rhombohedral AlCo2InO6 [No. 146], spin polarization neglected | r²SCAN+U | volume: 10 Å³/atom
orthorhombic FLa3O4 [No. 63] | r2SCAN meta-GGA | volume: 18 Å³/atom
orthorhombic Cu2NbO3 [No. 29] | r2SCAN meta-GGA | volume: 12 Å³/atom
orthorhombic BiO5RhZn2 [No. 63] | r²SCAN+rVV10 | volume: 12 Å³/atom
monoclinic SSbSeTl [No. 11] | vdW-DF-cx | volume: 27 Å³/atom
VWCr2 [Cmmm] | r2SCAN meta-GGA | volume: 14 Å³/atom
tetragonal As2GaMnO8 [No. 82] | HSE06 hybrid DFT | volume: 16 Å³/atom
monoclinic Ba3Ca5Si4 [No. 6] | r2SCAN meta-GGA | volume: 32 Å³/atom
orthorhombic AlCuInTe4 [No. 51] | r²SCAN+rVV10 | volume: 31 Å³/atom
La3Co2C3 [Cm] | r2SCAN meta-GGA | volume: 18 Å³/atom
monoclinic GeK10MgS20Sc8 [No. 10] | HSE06 hybrid DFT | volume: 23 Å³/atom
triclinic Fe2S5SbSc [No. 1] | r²SCAN+rVV10 | volume: 22 Å³/atom
Fe2Pt5Al [Cmmm] | r2SCAN meta-GGA | volume: 14 Å³/atom
monoclinic CoNiO5Sn [No. 14] | r²SCAN+U+rVV10 | volume: 10 Å³/atom
orthorhombic Fe4LuSi2 [No. 58] | r2SCAN meta-GGA | volume: 14 Å³/atom
tetragonal Co4Hf3In3Pd2 [No. 139] | r2SCAN meta-GGA | volume: 16 Å³/atom